* Hf9TiIn2 (P4/mmm): DFT (r2SCAN) colour CIELAB (L*) 80, colour CIELAB (a*) 0.00, colour CIELAB (b*) 4, colour CIELAB (C*) 4
* Ba2MgPd2Al (Ibam): r2SCAN+rVV10 colour CIELAB (L*) 81, colour CIELAB (a*) 3, colour CIELAB (b*) 3, colour CIELAB (C*) 4
* BaMgCoGa2 (P4/mmm): DFT (r2SCAN) (remark: metallic, and in good metals electrons carry most of the heat) bulk over shear modulus 1.41, longitudinal sound speed 4.57 km/s, transverse sound speed 2.76 km/s, mean sound speed 3.05 km/s, Debye temperature 326 K, minimum lattice thermal conductivity 0.72 W/(m K)
* Ba2GaAlTe5 (Cmc2_1): r2SCAN+rVV10 shifted to the HSE06 gap refractive index at long wavelengths 2.82, electronic permittivity 7.97, refractive index at 589 nm 3.19, birefringence at long wavelengths 0.199, birefringence at 589 nm 0.281, onset of direct absorption at 1 per μm 1.55 eV
* KCuPu2S4 (Cmcm): r2SCAN shifted to the HSE06 gap refractive index at 589 nm (along a) 3.82, refractive index at 589 nm (along b) 2.58, refractive index at 589 nm (along c) 2.79
* HfIrPdZn (F-43m): DFT (r2SCAN) colour CIELAB (L*) 72, colour CIELAB (a*) 5, colour CIELAB (b*) 7, colour CIELAB (C*) 9
* ZrTi2Te (Cmcm): DFT (r2SCAN) mean interband ε2 from 800 to 2500 nm 43
* SrErNpO6 (P-31c): r2SCAN shifted to the HSE06 gap refractive index at 589 nm (across c) 2.11, refractive index at 589 nm (along c) 1.94
* Na3CrH6 (R-3): DFT (r2SCAN) nearest neighbours (Cr–H) 1.72 Å, nearest neighbours (Na–H) 2.19 Å
* Hf6Zn5Al (Immm): DFT (r2SCAN) unscreened plasma energy of free electrons 3.09 eV, lowest plasmon 16.11 eV, sunlight absorbed by an opaque piece 44 %, daylight through a 10 nm film 17 %, width of hyperbolic range 0.00 eV, mean interband ε2 from 800 to 2500 nm 26
* YMg8Cu4 (I4/mmm): DFT (r2SCAN) interband ε2 (3 eV) 9.8, interband ε2 (5 eV) 3.1
* Hf2CuIn (I4/mmm): DFT (r2SCAN) states at the Fermi level per eV per atom of its element (Hf 5d) 0.89, states at the Fermi level per eV per atom of its element (Cu 3d) 0.078, states at the Fermi level per eV per atom of its element (In 5s) 0.013, states at the Fermi level per eV per atom of its element (In 5p) 0.14